At the r2SCAN meta-GGA level, AcNb4O6 (actinium niobium oxide) (space group P4/mmm) shows a G of 121 GPa and a Young's modulus of 307 GPa.